* VHo3O6 (R-3): r2SCAN phonon MFP at 50% of cumulative κL at room temperature from the Boltzmann transport equation with r2SCAN 31.2 nm, proportion of heat-carrying phonon scattering due to four-phonon interactions in an r2SCAN BTE calculation at room temperature 2.7 %